Calculated properties

bare Ge(100), with buckled dimers (p(2×2)), surface Ge atom (bonded to 2 Ge, and to O of the adsorbate; 0.2 Å above the adsorbate-free surface's top heavy atom) beside adsorbed atomic O, coverage 0.78 per nm²
functional: r2SCAN+rVV10
remark: a bond of the surface opens
bond length Ge-Ge: 2.59 Å
bond length Ge-O (to the adsorbate): 1.85 Å